Ba2PtPd(100) slab (P21/m, No. 11), 5.7 Å film | WC (remark: doubtful) | vacuum work function: 0.4 eV
Sc2InAl3N6 (P-3m1, No. 164), Si incorporated on the Al sublattice (site 2 of 2), 1 in 12 | N12 | calculated max. energy gap near EF: 1.065 eV | calculated gap between the highest occupied and lowest unoccupied levels: 0.000 eV
Ra2ScWO6 (Fm-3m, No. 225), Nb incorporated on the W sublattice, 1 in 4 | r²SCAN+SOC | substitution energy: -2.7 eV
BaRuIrGe2 (I-4m2, No. 119), neutral Ge monovacancy, 25-atom cell, from the pure elements | DFT (r2SCAN) | defect formation energy: 3.9 eV
Cu4C4N4Se3S (Cm, No. 8) | DFT (r2SCAN) | harmonic average of the effective mass of holes over crystal directions: 0.621 mₑ | energy relative to the composition-weighted average of CuCNS and CuCNSe in their P63mc forms: 2.612 meV per atom
Ba4PBiO(100) slab (I4mm, No. 107), 10.2 Å film | HISS+SOC | VBM depth below vacuum: 2.0 eV
Lu2O2Se (P63/mmc, No. 194) | HSE12 | calculated max. energy gap near EF: 3.292 eV | calculated gap between the highest occupied and lowest unoccupied levels: 3.292 eV
In3Ga5Sb8 (P-4m2, No. 115), Zn incorporated on the In sublattice (site 2 of 2), 1 in 6 | MACE-MPA-0 (machine-learned potential) | substitution energy: 0.1 eV
Fe2Pd5Au (Pbam, No. 55), neutral Pd monovacancy (site 1 of 3), 32-atom cell, from the pure elements | DFT (r2SCAN) | defect formation energy: 1.5 eV
Sr2Pt2InSn3(010) slab (Cm, No. 8), 4.4 Å film | hybrid DFT (HSE06) | vacuum work function: 3.8 eV
In5GaSb6 (P2, No. 3) | hybrid DFT (HSE06) | calculated max. energy gap near EF: 0.287 eV | calculated gap between the highest occupied and lowest unoccupied levels: 0.287 eV
HfNbPtS6 (P3m1), neutral S-on-Hf antisite, 36-atom cell, from the pure elements | HSE06+D3(BJ) (remark: doubtful: it includes the strain energy of another functional's geometry) | defect formation energy: 7.0 eV
Ag4CuIn (P3m1, No. 156), neutral In monovacancy, 24-atom cell | MS0 | D(E) averaged from about 0.4 eV below to about 0.4 eV above EF: 0.309 states/eV per atom
Mo10Si5P (I422, No. 97), As incorporated on the Si sublattice (next to 8 Mo and 2 P), 1 in 15 | hybrid DFT (HSE06) | substitution energy: 1.6 eV
PtAu15 (P-6m2, No. 187) | SevenNet-0 (machine-learned potential) | G_Hill: 11.77 GPa | Hill-averaged Young's modulus: 34.34 GPa | single-crystal elastic constant C11: 162.5 GPa | single-crystal elastic constant C12: 135.6 GPa | single-crystal elastic constant C13: 129.8 GPa | single-crystal elastic constant C33: 157.5 GPa
MgAlFe2Ni4C2 (I4/mmm) | WC | D(E) averaged from about 0.4 eV below to about 0.4 eV above EF: 0.558 states/eV per atom
RbGaH2 (Pnma, No. 62), In incorporated on the Ga sublattice, 1 in 16 | GW (G₀W₀@PBEsol) | calculated max. energy gap near EF: 2.396 eV | calculated gap between the highest occupied and lowest unoccupied levels: 2.396 eV
In7GaSe5S3 (Pm, No. 6), sheet, 2 layers | HSE06+D3(BJ) | calculated energy gap: 2.0 eV
YWN3(100) slab (Ama2, No. 40), 7.5 Å film | HSEsol (remark: doubtful: it includes the strain energy of another functional's geometry) | surface energy σ: 1.5 J/m^2
α-PbO (P4/nmm, No. 129), Mn incorporated on the Pb sublattice, 1 in 16 | r²SCAN+rVV10 | unit-cell parameter a: 3.955 Å | cell parameter along the c axis: 5.027 Å | relative change in mean atomic volume: -0.846 %
MgCd2SSe2(100) slab (Cmc21, No. 36), 18.9 Å film | HSE03 | E_vac − E_CBM: 4.1 eV
LaAg6Al6 (C2/m), neutral B interstitial, 26-atom cell | r²SCAN-L | D(E) averaged from about 0.4 eV below to about 0.4 eV above EF: 0.296 states/eV per atom
Au3Ag(0001) slab (P63/mmc, No. 194), 9.6 Å film | MS0 (remark: doubtful) | vacuum work function: 5.1 eV
Ti4Ru5Ga(110) slab (P4/mmm, No. 123), 6.5 Å film | DFT-PBEsol | vacuum work function: 4.7 eV